Computed values

According to DD-r2SCANH with spin-orbit coupling, Mg2OSe [#59] has a theoretical Eg of 4.53 eV.

According to GW (G0W0 from r2SCAN), BaTe3 (barium telluride) [#113] (start: r²SCAN) has a theoretical Eg of 1.74 eV.